DFT results

Crystal	Space group	Case	Theory	Remark	Electron affinity [eV]
Al$_{2}$SiS(110)	I$\bar{4}$2d	thickness t = 7.8 Å	HISS	-	4.15
Mg$_{2}$MnCl$_{6}$	-	neutral magnesium-on-chlorine antisite defect (next to 2 Mg and 1 Mn) in a sheet, 27-atom supercell	HSE	doubtful	3.11